DFT results

formula & case & method & remark & result \\
\hline
freestanding ZrO$_2$ membrane with (001) faces and 6 cation layers, derived from the monoclinic P21/c polymorph & p(2×1), clean surfaces, 1 Sn on Zr sites per 54 Å², dopants in the top cation layer & r2SCAN+rVV10 & not checked against measurements & layer-resolved mean bond-vector change on doping, cation layer 1 from the dopant side 0.07 Å; layer-resolved mean bond-vector change on doping, cation layer 2 from the dopant side 0.05 Å; layer-resolved mean bond-vector change on doping, cation layer 3 from the dopant side 0.02 Å; layer-resolved mean bond-vector change on doping, cation layer 4 from the dopant side 0.01 Å; layer-resolved mean bond-vector change on doping, cation layer 5 from the dopant side 0.01 Å; layer-resolved mean bond-vector change on doping, cation layer 6 from the dopant side 0.00 Å \\
a free-standing (-111) film of 6 cation layers cut from monoclinic (P21/c) ZrO2 & bare, doped with 2 Dy for Zr and 1 O vacancy per 44 Å² cell, dopants in the outermost cation layer & r2SCAN+rVV10 & not checked against measurements & layer-resolved mean bond-vector change on doping, cation layer 1 from the dopant side 0.44 Å; layer-resolved mean bond-vector change on doping, cation layer 2 from the dopant side 0.08 Å; layer-resolved mean bond-vector change on doping, cation layer 3 from the dopant side 0.02 Å; layer-resolved mean bond-vector change on doping, cation layer 4 from the dopant side 0.01 Å; layer-resolved mean bond-vector change on doping, cation layer 5 from the dopant side 0.00 Å; layer-resolved mean bond-vector change on doping, cation layer 6 from the dopant side 0.00 Å \\
freestanding ZrO$_2$ membrane with (111) faces and 6 cation layers, derived from the monoclinic P21/c polymorph & bare, 1 La_Zr and 1 H_i per 49 Å² cell, dopant sites in the top cation layer & r2SCAN+rVV10 & not checked against measurements & layer-resolved mean bond-vector change on doping, cation layer 1 from the dopant side 0.27 Å; layer-resolved mean bond-vector change on doping, cation layer 2 from the dopant side 0.09 Å; layer-resolved mean bond-vector change on doping, cation layer 3 from the dopant side 0.03 Å; layer-resolved mean bond-vector change on doping, cation layer 4 from the dopant side 0.01 Å; layer-resolved mean bond-vector change on doping, cation layer 5 from the dopant side 0.00 Å; layer-resolved mean bond-vector change on doping, cation layer 6 from the dopant side 0.00 Å \\
freestanding Hf$_{0.5}$Zr$_{0.5}$O$_2$ membrane with (001) faces and 6 cation layers, derived from the monoclinic P21/c polymorph & Hf and Zr on alternating planes, 2×1 lateral cell, bare faces, 1 Zn_Hf + 1 V_O in each 53 Å² cell, dopants in the outermost cation plane of the face that had the lower vacuum level prior to doping & r2SCAN+rVV10 & not checked against measurements & mean bond-vector displacement upon doping in cation plane 1, counted from the undoped film's higher-vacuum-level face 0.00 Å; mean bond-vector displacement upon doping in cation plane 2, counted from the undoped film's higher-vacuum-level face 0.01 Å; mean bond-vector displacement upon doping in cation plane 3, counted from the undoped film's higher-vacuum-level face 0.01 Å; mean bond-vector displacement upon doping in cation plane 4, counted from the undoped film's higher-vacuum-level face 0.03 Å; mean bond-vector displacement upon doping in cation plane 5, counted from the undoped film's higher-vacuum-level face 0.13 Å; mean bond-vector displacement upon doping in cation plane 6, counted from the undoped film's higher-vacuum-level face 0.57 Å \\